* Cu3La4LiO4Se4 (113) (P-42m): r2SCAN surface formation energy 0.75 J/m^2
* Pt5Ta4Ge5 (132) (I-4): r2SCAN (remark: may be polar) surface formation energy 1.99 J/m^2
* lutetium oxycarbonate (Lu2O2(CO3)) (Cmcm), (110) slab: r2SCAN surface formation energy 0.68 J/m^2
* CrVO4-type gallium phosphate (112): r2SCAN surface formation energy 0.58 J/m^2
* NiMg2Li (111) (Fm-3m), spin-unpolarized: r2SCAN surface formation energy 0.99 J/m^2
* Ta2RuO6 (001) (P42/mnm): r2SCAN surface formation energy 1.74 J/m^2
* La5ON4 (110) (I4/m): r2SCAN+rVV10 surface formation energy 1.13 J/m^2
* pyrite-type SiO2 (Pa-3), (210) surface: r2SCAN surface formation energy 0.35 J/m^2 [measured: SiO2 (amorphous): mean surface energy 0.27 J/m² (surface enthalpy)]
* Cu3VO4 (I-42m), (213) surface: r2SCAN+rVV10 (remark: perhaps lowered by a distortion) surface formation energy 0.72 J/m^2
* Ba4La2Cu4Ta2O17 (P4/mmm), (001) surface: r2SCAN surface formation energy 1.17 J/m^2
* RhSrO3 (100) (Pnma): r2SCAN surface formation energy 1.24 J/m^2
* NbMo2O6 (P42/mnm), (100) surface: r2SCAN surface formation energy 1.26 J/m^2
* Pt7Ni2 (019) (Immm): r2SCAN surface formation energy 1.63 J/m^2
* L12 SnPt3 (221): r2SCAN surface formation energy 1.51 J/m^2
* TaWPt2 (P4/mmm), (221) surface: r2SCAN surface formation energy 2.75 J/m^2
* Al7Ti5 (201) (C2/m): r2SCAN surface formation energy 1.70 J/m^2